Q: What does rev-vdW-DF2 give for the band of the Si-H stretch of SiH bonded to two Cl and Si (one mode per cell) at the reacting site after the step SiH2Cl2(g) → SiHCl2* + H* (at the two atoms of one dimer (bare Si and bare Si)) on clean Si0.25Ge0.75(001)-2×1 (2.5 nm² cell) (remark: not checked against measurements; the product may have lower forms)?
A: The infrared intensity (per cell, field normal to the surface) is 0.8 km/mol.